Within DFT (PBEsol), the (100) face of TiWO3 (space group C2/m, monoclinic) (15.6 Å film) is found to have a D(E) averaged from about 0.2 eV below to about 0.2 eV above EF of 0.432 states/eV per atom.
Within r2SCAN meta-GGA, a neutral O interstitial in Ti2VO5 (space group C2/c, monoclinic) (32-atom cell, from the pure elements) is found to have a formation energy E_f of -0.57 eV.
Within DFT (PBEsol), a neutral Au vacancy in Ti4AuInN2 (space group P-6m2) (32-atom cell, from the pure elements) is found to have a formation energy E_f of 2.23 eV.
The (001) surface of ZrCo4Ge6 (space group I-42m) (12.8 Å film) was studied in DFT (PBEsol), where its workfunction equals 4.98 eV.
Within DFT (PBEsol), Cs2Ga2As2O (space group C2/m, monoclinic) is found to have a lowest optical-branch frequency at the BZ center (negative for an imaginary mode) of 50.35 1/cm.
Within HSE06 hybrid DFT, Sb at the Se position (next to 4 Hg) in BeHg3Se2Te2 (space group Pmm2, orthorhombic) (1 in 8) (remark: doubtful: it includes the strain energy of another functional's geometry) is found to have a substitutional energy of 1.37 eV.
Within r2SCAN meta-GGA, Ga5Al3As6Sb2 (space group Pm, monoclinic) is found to have a cell length a of 8.202 angstrom, a b-axis length of 4.099 angstrom and a cell length c of 12.24 angstrom.
HPbOI (space group Pnma, orthorhombic) was studied in r2SCAN meta-GGA, where its formation energy from the elements equals -1.11 eV atom⁻¹.